DFT-HSE06 predicts that the point defect Mn(B) in BN (F-43m, #216) (charge +1, spin 1/2, about D2d symmetry, nucleus: B with 4 N at 1.55 to 1.57 Å, 4.44 Å from the atom with the most spin, mean of 4 alike) has a ¹¹B nuclear quadrupole coupling eQV_zz/h of -0.16 MHz and a Voronoi spin population of the atom of 0.000 electrons.